First-principles data

crystal, symmetry, theory, calculated band gap [eV]
Li9Sn2Si, Pm, r²SCAN, 0.00